## gas-phase dissociative electron attachment e⁻ + SiCl2(OMe) → SiCl2 + OCH3⁻
r²SCAN-D4//ωB97X-D3(BJ) results
remark: not checked against measurements
thermochemical reaction threshold ΔE(0 K): 1.73 eV

## clean tungsten (110) surface, reaction [S]* + Hf(OiPr)4 → OiPr* + [S]Hf(OiPr)3* (Hf(OiPr)4 = tetraisopropoxohafnium) at a full inhibitor layer of butanethiol (bound by BuSH → C4H9* + S* + ½ H2; 2.7 per nm²), A = 1.48 nm² per cell
optB88-vdW//r²SCAN+rVV10 results
remark: not checked against measurements; an unconfirmed saddle; its electronic state is in doubt
activation barrier relative to the adsorbed state: 0.93 eV

## wurtzite-structure (B4) CoO(0001) with 5.7 bridging OH per nm², standing in for the native oxide of cobalt, reaction HfCl4 → HfCl3* + Cl* at a full inhibitor layer of aniline (bound by aniline + OH* → C6H6N* + H2O; 3.6 per nm²), A = 1.40 nm², P = 10 Pa
transition-state theory on HSE06-D3(BJ)//r²SCAN+rVV10 results
remark: not checked against measurements; from a constrained structure, not a true saddle; the constraint may raise the top; with estimated vibrations
Arrhenius activation energy for reaction from the adsorbed state (250 °C): 0.22 eV
decadic logarithm of the rate coefficient in s⁻¹ for reaction out of the adsorbed state at 250 °C: 11.0
log10 of the reaction probability per surface collision at 250 °C: 0.0

## 2H-molybdenum diselenide (P63/mmc), Ti replacing Mo
DD-RSH-CAM results
remark: this method missed its lab check on levels
zero-phonon energy for hole capture at a centre of charge -2: 0.74 eV
structural relaxation energy after a defect of charge -2 captures a hole: 0.02 eV
E_em (radiative h⁺ capture, initial charge -2): 0.72 eV
photoluminescence linewidth at room temperature for recombination of a valence-band hole with the defect in charge state -2: 0.07 eV

## aqueous conversion of [Hf(C2O4)(OH)2(H2O)3] (pentagonal bipyramidal, singlet, ligand bound by 2 carboxyl O) to [Hf(C2O4)(OH)2(H2O)4] (dodecahedral, singlet, ligand bound by 2 carboxyl O), balanced by liquid water; ligand, in any protonation state: oxalate
LC-ωPBE-D3(BJ)/SMD//B3LYP-D4 with no outer waters results
remark: not checked against measurements
ΔG°(25 °C): 35.6 kJ mol⁻¹

## clean TiN (100) facet, butyltrihydroxysilane adsorbed, A = 1.16 nm² per cell
transition-state theory on r²SCAN+rVV10 results
remark: not checked against measurements
Arrhenius E_des for intact molecular desorption at 250 °C: 2.07 eV
log10 of the attempt frequency for molecular desorption in s⁻¹ at 250 °C: 21.5
common logarithm of k_des in s⁻¹ for the molecularly adsorbed species leaving intact at 150 °C: -3.1
common logarithm of k_des in s⁻¹ for the molecularly adsorbed species leaving intact at 250 °C: 1.6
common logarithm of k_des in s⁻¹ for the molecularly adsorbed species leaving intact at 350 °C: 4.8
common logarithm of k_des in s⁻¹ for the molecularly adsorbed species leaving intact at 450 °C: 7.1

## Cu (Fm-3m), Ti on Cu's site
r²SCAN results
remark: the same calculation in PBEsol missed its lab check
isotropic elastic dipole (positive for lattice expansion): 5.3 eV

## second transition state in the aqueous cleavage of the Si-C bond of SiF3-CH3 (a cluster model of a low-k organosilicate) by OH⁻, 1 further explicit water, etchant at 1 mol/L, associative path; at this point: Si-O forms, Si-C breaks and H transfer
B3LYP-D4/C-PCM results
length of the Si–C bond to the leaving group: 2.189 Å
magnitude of the imaginary vibrational frequency: 1451 1/cm
bond-forming Si–O distance: 1.912 Å
∠(forming bond, bond to LG): 78 deg

## layer of adsorbed CHC on Si-terminated ZrSi2(021) (lattice parameters c < a < b), in-plane cell area 0.92 nm²
rev-vdW-DF2 results
remark: the surface itself rearranges
work function at a coverage of 9.8 per nm²: 3.37 eV
average Bader charge per adsorbate at a coverage of 9.8 nm⁻²: -1.98 e
work function at a coverage of 12.0 per nm²: 3.59 eV
average Bader charge per adsorbate at a coverage of 12.0 nm⁻²: -1.67 e

## loss of CF3 from GeH(CF3) to give GeH in the gas phase
PBE0-D3(BJ)//ωB97X-D3(BJ) results
remark: not checked against measurements
energy required to break the bond at T = 0 K: 2.56 eV

## gas-phase dissociative ionization e⁻ + SnMe3(tBu) → SnMe3 + tBu⁺ + 2 e⁻
PBE0-D3(BJ)//ωB97X-D3(BJ) results
remark: not checked against measurements
thermochemical reaction threshold ΔE(0 K): 9.16 eV

## β-Si3N4(0001) with mixed OH (6.0 per nm²) and NH (6.0 per nm²) termination, reaction O-H* + SiMe3(NMe2) → O-SiMe3* + HNMe2 (first ligand exchange), A = 1.50 nm² per surface cell
ωB97M-V//r²SCAN+rVV10 with a CCSD(T) cluster correction results
remark: r2SCAN+rVV10 missed its lab check on barriers
E_a from the adsorbed state: 0.44 eV
transition-state energy relative to the separated reactants: -0.44 eV
reverse activation barrier measured from the adsorbed final state: 1.36 eV
E_a,overall incl. desorption (largest energy increase from any state to a later one): 0.80 eV

## H-terminated Si(111) (one H per surface Si atom), etch step (*Si)3SiBr + HBr(g) → (*Si)2SiBr2 + *SiH (HBr breaking the Si-Si back bond), simulation cell of 1.15 nm²
transition-state theory on HSE06-D3(BJ)//r²SCAN+rVV10 results
remark: r2SCAN+rVV10 missed its lab check on barriers; a higher saddle may lie on the way; a lower path may exist; other bonds change too
base-10 logarithm of the reaction rate in s⁻¹ per unoccupied site, starting from the gaseous reactant at 1 Torr and 25 °C: -28.2
base-10 logarithm of the reaction rate in s⁻¹ per unoccupied site, starting from the gaseous reactant at 1 Torr and 250 °C: -15.0
base-10 logarithm of the reaction rate in s⁻¹ per unoccupied site, starting from the gaseous reactant at 1 Torr and 600 °C: -7.9
log10 of the rate constant in s⁻¹ for reaction from the adsorbed state at 25 °C: -22.4
log10 of the rate constant in s⁻¹ for reaction from the adsorbed state at 250 °C: -7.8

## 4H-silicon carbide, S replacing C, C(h) site, total magnetization 0 μ_B (q = +2) and 1 μ_B (q = +1)
DD-r²SCAN results
remark: from an extrapolated curve; such barriers missed their lab check, and real ones can be far lower
ΔE_b for electron capture, q = +2 (classical, from potential energy curves along the configuration coordinate): 0.13 eV
ΔE_b for e⁻ capture (Marcus), initial charge state +2: 0.02 eV
Marcus barrier for valence-band hole capture by the +1 charge state: 1.85 eV

## Ta40W35Si25 (amorphous), non-spin-polarized DFT, bonding tolerance of 0.45 Å on the covalent radii sum
r²SCAN results
remark: a learned potential made the glass
mean number of silicon atoms coordinating each Si atom: 0.35
average coordination number of Si by Ta: 5.43
average coordination number of Si by W: 3.55
average coordination number of Ta by Si: 3.39
mean number of tantalum atoms coordinating each Ta atom: 5.65
average coordination number of Ta by W: 5.48

## gas-phase dissociative electron attachment e⁻ + Ta(NtBu)(NMe2)2 → Ta(NMe2)2⁻ + NtBu
ωB97M-V//ωB97X-D3(BJ) results
remark: not checked against measurements
thermochemical reaction threshold ΔE(0 K): 5.73 eV

## wurtzite AlN with Y on 33.3% of the cation sites, (0001) film at +1% biaxial strain, one quasi-random Al32Y16N48 cell
r²SCAN results
remark: not checked against measurements
v_L along c at constant D: 7.95 km/s

## molecular N2 interstitial defect in low-density a-InGaZnO4 (5.24 g/cc), 0 charge state, N2 molecule, neither N coordinated to a metal cation
r²SCAN results
remark: a learned potential made the glass
d(N–N): 1.093 Å
ω_max of the defect (harmonic, host fixed): 2417 1/cm
⟨q_Bader⟩ of those N atoms: -0.01 e

## [Zn(OH)(H2O)5]+ in water, octahedrally coordinated, singlet spin state
ωB97M-V/SMD//B3LYP-D4 with no outer waters results
energy of the highest occupied molecular orbital: -10.094 eV
LUMO energy (may be a diffuse state): 0.473 eV
continuum solvation free energy ΔG_solv: -368.6 kJ mol⁻¹
dipole moment about the center of mass: 8.09 D

## adsorbate-free Ru(0001), surface Ru atom (bonded to 9 Ru, and to C of the adsorbate; level with the adsorbate-free surface's top heavy atom; one of 3 alike) beside the adsorbed product of the step Ru(dmbd)(CO)3 → C9H9O3Ru* + H* (Ru(dmbd)(CO)3 dissociates at a C-H bond of one of the diene's methyls; dmbd = 2,3-dimethylbutadiene), at a coverage of 0.99/nm²
RPBE ΔSCF on r²SCAN+rVV10 geometries results
remark: its lab check passed, but had no case like this; the product may have lower forms
Ru 3d5/2 binding energy (referenced to the Fermi level, calibrated to one measured line): 279.73 eV
Ru 3d5/2 core-level shift with respect to the substrate line: -0.26 eV

## Zr–O bond cleavage by HCl in the zirconium silicate cluster model Zr(OH)3-OSi(OH)3 in aqueous solution, pathway with the new ligand coordinating to the metal first, 3 additional explicit waters, preformed etchant complex at 1 mol/L
ωB97M-V/SMD//B3LYP-D4 results
remark: this method missed its lab check; the vibrations don't confirm a saddle; includes the metal's uptake of water; the metal may hold too few waters; forms with a further bridge, which can be much lower, were left out
electronic energy change from the separated reactants to transition state 3 (Zr-O bond dissociation): -89.0 kJ mol⁻¹

## C_i at the Σ3 (112)[1-10] STGB in CsCl-type NiAl, 4.98 at/nm² of solute
r²SCAN results
shortest C–Ni interatomic distance: 1.88 Å
shortest C–Al interatomic distance: 2.00 Å
Bader charge of the C solute: -1.90 e
expansion normal to the boundary relative to the clean boundary: 0.27 Å

## gaseous [CuI]2, name: copper monoiodide dimer
ωB97X-D3(BJ) results
vibrational zero-point energy: 0.060 eV

## the reaction Rh(acac)(cod)* + H* → Rh(cod)* + Hacac* on Rh(111) precovered with 10.2 H per nm², 1.57 nm² cell, Hacac: acetylacetone (enol), acac: acetylacetonate, cod: 1,5-cyclooctadiene
harmonic transition-state theory on RPBE//rev-vdW-DF2 results
remark: the barrier may be too low, as DFT didn't follow the whole path; DFT didn't follow the whole path; may be too fast, as any rise to the separated fragments isn't counted
log10 of the forward rate coefficient in s⁻¹ per surface site at 200 °C, for unit coverages of the reactants: 2.9
log10 of the forward rate coefficient in s⁻¹ per surface site at 300 °C, for unit coverages of the reactants: 4.9
log10 of the forward rate coefficient in s⁻¹ per surface site at 400 °C, for unit coverages of the reactants: 6.4